Computed values

Q: What does HISS+SOC give for Pb1 Pt3 [Pm3̄m] (at the lattice parameters of Pt₃Al)?
A: The theoretical electronic band gap is 0.0 eV.

Q: What does GFN1-xTB (tight binding) give for 2H-niobium(IV) selenide ((0001) in-plane biaxial strain of +1.5%)?
A: The theoretical electronic band gap is 0.0 eV.
In the lab, unstrained NbSe2 (2H, P63/mmc) shows a band gap of 0 eV (a metal, no gap).

Q: What does HSE06 give for Cd1 Mg2 Se4 Zn1 [P4̄m2] (+2% biaxial strain in (110), no Poisson relaxation)?
A: The theoretical electronic band gap is 2.5 eV.

Task: estimate the rev-vdW-DF2 result for Ga1 P1 Pt5 [P4/mmm] (-1.5% axial strain in the [110] direction).
Answer: theoretical electronic band gap 0.0 eV

Q: What does HSE06 give for SrV₂O₆ (strontium metavanadate) [C2/m]?
A: The theoretical electronic band gap is 4.5 eV.

Q: What does HSE06 give for Pb1 Te5 Zn4 [Imm2] (at the lattice parameters of HgZn₄Te₅)?
A: The theoretical electronic band gap is 1.5 eV.

Q: What does PBEsol give for C2 N3 Ta2 W3 [P3m1]?
A: The theoretical electronic band gap is 0.0 eV.

Q: What does GW (G0W0 from r2SCAN) give for ordered Mg₀.₇₅Cd₀.₂₅Se [R3̄m]?
A: The theoretical electronic band gap is 2.2 eV.